First-principles data

TPSS run on tetragonal ZrNbO4 (space group P4/mmm), +2.4% [110] uniaxial strain finished: density of states within about 0.2 eV of the Fermi level = 0.716 states/eV per atom
MACE-MPA-0+D3(BJ) (machine-learned potential) run on orthorhombic ZrHfSr2O6 (space group Amm2) finished: volume = 14.3 Å³ per atom
GFN1-xTB (tight binding) run on monoclinic Si5Ge7 (space group C2) finished: elastic Debye temperature = 357.6 K
MS2 run on tetragonal FeSrCO2 (space group P4/mmm), ferromagnetic (100) planes stacked antiferromagnetically finished: magnetic moment = 0.00 μB per atom